First-principles data

Compound	System	Method	Remark	¹⁷O C_Q [MHz]	EFG tensor asymmetry
non-crystalline InGaZnO4 formed by cooling at 270 kelvin per picosecond	O atom (bonded to 2 In and 1 Ga; 3.02 Å from the defect) at interstitial H (charge +1; as a hydroxyl; nearest metals Ga at 2.6 Å, Zn at 2.7 Å, In at 2.7 Å, In at 3.0 Å and In at 3.0 Å)	DFT-r2SCAN	such values missed their lab check; a learned potential made the glass; includes a lasting rearrangement of the glass	6.04	0.23
amorphous In2O3	O atom (bonded to 3 In; 3.67 Å from the defect) at an O vacancy holding one H (charge +1; as H on metal; the missing O was bonded to 4 In; nearest metals In at 2.2 Å, In at 2.2 Å, In at 2.4 Å, In at 2.6 Å and In at 3.6 Å)	DFT-r2SCAN	such values missed their lab check; a learned potential made the glass; includes a lasting rearrangement of the glass	4.90	0.76